Calculated properties

According to MACE-MPA-0 (machine-learned potential), Mg3 Pd4 Ta1 (P4/mmm, No. 123) has an enthalpy of formation of -0.61 eV/atom.

According to GGA-PBEsol, Cd1 Eu1 Sn1(10-10) surface (P63mc, No. 186) (16.9 Å thick) (remark: doubtful) has an electronic DOS in a window of about ±0.2 eV centered on the Fermi energy of 2.216 states/eV per atom.

At the HSEsol level, a neutral missing N atom (site 1 of 4) in C2 N4 Ta3 W3 (P3m1, No. 156) (cell size N_atoms = 48) shows an electronic DOS in a window of about ±0.4 eV centered on the Fermi energy of 0.177 states/eV per atom.

According to r²SCAN+SOC, Au substituting for Ag (site 2 of 3) in Pd3Ag5 (Cmmm) (1 in 20) has an electronic DOS in a window of about ±0.4 eV centered on the Fermi energy of 0.360 states/eV per atom.

At the r2SCAN meta-GGA level, Cd at the Al position in ordered In0.6Al0.4P (C2/m, No. 12) (1-in-6 replacement) shows a length of lattice vector a of 12.54 Å, a b-axis lattice constant of 3.784 Å, a c lattice constant of 9.290 Å, an average distance from the impurity site to the 6 nearest atoms of 2.739 Å and a relative change in mean atomic volume of 1.425 %.

At the sX-LDA level, Ca2 Cl2 S1 (R-3m, No. 166) shows a calculated Eg (direct) of 4.962 eV.

According to HSE06 hybrid DFT, pyrochlore In2Ir2O7 has a volume per atom of 11.3 A^3/atom.

According to GGA-PBEsol, alpha-gallium oxide(0001) surface (9.0 Å thick) has a surface energy σ of 1.11 J m-2.

At the HSE06 hybrid DFT level, Cd at the Mo position (site 2 of 2) in Mo2 O9 Zn3 (P21/m, No. 11) (1-in-4 replacement) (remark: doubtful: it includes the strain energy of another functional's geometry) shows a substitution energy of 11.92 eV.

At the r2SCAN meta-GGA level, Ag4 Sb1 Se4(110) surface (C2/m, No. 12) (14.7 Å thick) shows an E_vac − EF of 5.41 eV.

According to DFT-LDA, a neutral missing C atom (site 1 of 2) in C1 N1 Ti2 (P-1, No. 2) (24-atom supercell, elemental reference states) (remark: doubtful: it includes the strain energy of another functional's geometry) has an E_form of 1.06 eV.

According to EV93, a neutral N vacancy in Ca4Pd2N (I4/mmm) (35-atom cell) has an electronic DOS in a window of about ±0.4 eV centered on the Fermi energy of 0.471 states/eV per atom.

At the GAM level, Cd1 Pb2 S2 Se1 (P1, No. 1) shows an orientationally averaged effective hole mass (harmonic average) of 0.554 m0.

At the r2SCAN meta-GGA level, Ag substituting for Rh in Ca2Rh3As (R-3m) (1 in 12) shows a length of lattice vector a of 5.539 Å, a c lattice constant of 12.06 Å, an average distance from the impurity site to the 12 nearest atoms of 2.949 Å and a relative change in mean atomic volume of 1.562 %.

According to mBEEF, Ca1 Ga1 Si1 Zn2(100) surface (I-4m2, No. 119) (8.0 Å thick) has an E_vac − EF of 4.09 eV.

At the HSE06 hybrid DFT level, Ag1 Ni2 Si1(110) surface (P4/mmm, No. 123) (3.9 Å thick) (remark: doubtful: it includes the strain energy of another functional's geometry) shows a surface energy σ of 1.42 J m-2.

According to HSE06 hybrid DFT, Hf3Cu (P4/mmm) has a calculated Eg of 0.00 eV.

At the HSE06+D3(BJ) level, Nb1 S3 Se1 W1 (P21/m, No. 11) (remark: doubtful: it includes the strain energy of another functional's geometry) shows an enthalpy of formation of -1.03 eV/atom.

According to r2SCAN meta-GGA, a neutral H interstitial in willemite-II Si3N4 (I-43d) (28-atom cell) has a maximum host-atom displacement Δr_max of 0.086 Å.

According to r2SCAN meta-GGA, Au5 In2 Sb2(11-20) surface (P-3m1, No. 164) (6.1 Å thick) has a mean nearest-neighbour (NN) spacing of 2.737 Å, a separation of the film's two opposite outermost atomic planes of 4.540 Å and a closest atom–atom distance of 2.687 Å.

According to AM05, SrRuCoO6 (P312) has a largest atomic spin magnetic moment of 0.565 μ_B.

At the HSE06 hybrid DFT level, the (100) surface of NiBi4 (P4/nbm) (6.5 Å film) shows an electronic DOS in a window of about ±0.2 eV centered on the Fermi energy of 0.477 states/eV per atom.

According to EAM (force field), Mg4 Zr5 (I4/mmm, No. 139) has a bulk modulus B0 of 103 GPa.

At the DFT-LDA level, Br1 Cl2 Rb1 Sr1(101) surface (P4/mbm, No. 127) (4.7 Å thick) shows an ionization energy of 7.02 eV.